* (010)-oriented NbCoP surface (Pnma, #62), 7.1 Å film: HISS conduction band minimum below the vacuum level 4.44 eV
* Hf6TiN7 (I4/mmm, #139): MS1 (remark: doubtful: it includes the strain energy of another functional's geometry) formation energy from the elements -1.73 eV atom⁻¹
* HMnNiO3 (Cmc2_1, #36), Al_Mn, 1 in 4: HSE06 hybrid DFT calculated largest energy gap near the Fermi level 3.560 eV, calculated HOMO-LUMO gap 3.560 eV, total magnetic moment per cell 4 μ_B, maximum local spin moment 3.461 μ_B
* La6In2Au10Ag3Ga9 (C2, #5), middle pair: DFT (PBEsol) (remark: doubtful) E(pair) − E(isolated defects) 0.185 eV
* (101)-oriented NbCu2 surface (I4/mmm, #139), 10.5 Å film: r2SCAN meta-GGA mean density of states in a window of roughly ±0.2 eV centred on E_F 0.620 states/eV per atom
* AgHg2InS4 (Cm): PET-MAD-S 1.6+D3(BJ) (machine-learned potential) volume per atom 25.0 Å³/atom
* ZrMo2Ga4 (I4/mmm, #139): r2SCAN meta-GGA ρ 8.290 g/cc, average nearest-neighbor distance 2.613 angstrom, unit-cell edge length a 6.500 angstrom, lattice parameter c 5.330 angstrom, average nearest-neighbor distance around Mo (CN = 10) 2.696 angstrom
* W2Cu5Pt7Ni2 (I-42m, #121): EAM (force field) (remark: doubtful: it relaxed to a cell whose proportions differ from the given one's by over 8%) volume per atom 13.5 Å³/atom